First-principles data

o-Hf0.5Zr0.5O2 (Pca2_1) anion-doped with Se on 1.56% of the anion sublattice, unstressed, a single quasi-random Hf16Zr16O63Se supercell, uniform P reversal in which polar and spacer layers trade places; r2SCAN+rVV10; mean travel of the anions relative to the cations 0.545 Å; effective charge of an anion over its travel -1.96 e
polar orthorhombic (Pca21) ZrO2 with In on 6.25% of the cation sites and compensating vacancies on 1.56% of the O sites, Zr30In2O63 SQS (one configuration), (001) film strained biaxially by 0%, collective polarization reversal with role reversal of polar and spacer layers; r2SCAN+rVV10; mean travel of the anions relative to the cations 0.546 Å; effective charge of an anion over its travel -1.97 e